With PBEsol, we obtain for Bi₃LiO₅ in I23, #197 a net magnetic moment μ of 0.00 Bohr magnetons per atom. Calculations on Ge₃Se₂Te in Pnma, #62 with r²SCAN yield a density of 5.25 g/cm³, an energy relative to the most stable decomposition products of 56 meV/atom and a cohesive energy per atom of 3.29 eV atom⁻¹. With r2SCAN+rVV10, we obtain for Ba₂Pt₃ in Cmce, #64 a heat of formation of -0.88 eV atom⁻¹. With HSE06, we obtain for CuAu-I-type GaSb₀.₅As₀.₅ a calculated smallest direct gap of 0.66 eV and a calculated E_gap with SO coupling of 0.46 eV. When GaSb0.5As0.5 (alloy, F-43m) is measured, the band gap is 0.81 eV. Calculations on Be₃Se₄Zn (100) in P4̄3m, #215 with r²SCAN yield a surface energy per unit area of 0.78 J/m². With HSE06, we obtain for GeSe in Pca2₁, #29 a calculated band gap of 1.10 eV. Experimentally, GeSe (orthorhombic, Pnma) has a band gap of 1.16 eV. With HSE06, we obtain for O₂Zn in Pa3̄, #205 a net magnetic moment μ of 0.00 Bohr magnetons per atom. Calculations on ordered Hf₀.₂₅Ti₀.₇₅O₂ in P4̄m2, #115 with r2SCAN+U yield an incompressibility of 193 GPa. With r²SCAN, we obtain for Ba₄O₈Se₂Zr₃ in I4/mmm, #139 an incompressibility of 96 GPa. With HSE06, we obtain for InAlO3 in Pna21 an n-type Fermi surface complexity factor Nv*K* from HSE06 of 1, a minimum eigenvalue of the electron effective mass tensor at the HSE06 level of 0.31 m₀, a maximum eigenvalue of the electron effective mass tensor at the HSE06 level of 0.32 m₀, a HSE06 minimum direct CB1–CB2 splitting near the CBM of 2.05 eV, an assured Nv*K* for electrons (HSE06) of 1 and an assured HSE06 electron DOS effective mass of 0.31 m₀. Calculations on CaGe₂Ru₂ in Fddd, #70 with r²SCAN yield a calculated band gap of 0.00 eV. Calculations on AgBaCuS₄Si in I4̄, #82 with HSE06 yield a net magnetic moment μ of 0.00 Bohr magnetons per atom.